First-principles data

According to WC, tetragonal Gd2CuO4 (space group I4/mmm, tetragonal) (remark: doubtful) has a D(E) averaged from about 0.2 eV below to about 0.2 eV above EF of 0.110 states/eV per atom and a spin polarisation near the Fermi level of 6.80 %.